Ruddlesden-Popper Sr3Fe2O7: calculated and measured properties

Lattice constant c. Calculations give 20.11 Å with r2SCAN. In the lab it is 20.158 Å (n = 2 Ruddlesden-Popper, ceramic, 298 K, oxygen-deficient (7-delta), in air, X-ray powder diffraction).

Lattice constant a. Calculations give 3.83 Å with r2SCAN. In the lab it is 3.864 Å (Ruddlesden-Popper n=2) and 3.868 Å (n = 2 Ruddlesden-Popper, ceramic, 298 K, oxygen-deficient (7-delta), in air, X-ray powder diffraction).